First-principles data

hcp Os (30-32)[1-210] symmetric tilt grain boundary / r2SCAN / site-to-nucleus distance of the largest interstitial site: 2.15 Å
the Σ27 (552)[1-10] symmetric tilt grain boundary in fcc Rh / r2SCAN / site-to-nucleus distance of the largest interstitial site: 2.06 Å
Σ81 (778)[1-10] symmetric tilt grain boundary in bcc Ta / r2SCAN (remark: a lower structure may exist; may depend on the cell's size) / site-to-nucleus distance of the largest interstitial site: 2.15 Å
the Σ7 (0001) twist grain boundary in hcp Ru / r2SCAN / site-to-nucleus distance of the largest interstitial site: 1.98 Å
stacking fault on (1 1 0) with displacement vector 1/4[1 -1 1] in C11b WSi2 / r2SCAN / site-to-nucleus distance of the largest interstitial site: 1.74 Å
Σ3 (110) twist grain boundary in CsCl-type RuAl / r2SCAN / site-to-nucleus distance of the largest interstitial site: 1.88 Å
hcp Zr (10-14)[1-210] symmetric tilt grain boundary / r2SCAN (remark: r2SCAN puts another bulk phase lower; may depend on the cell's size; the boundary is a wide layer) / site-to-nucleus distance of the largest interstitial site: 2.27 Å
Σ3 [1-10]((11 11 -1)/(115)) asymmetric tilt GB of fcc Ir / r2SCAN / site-to-nucleus distance of the largest interstitial site: 2.15 Å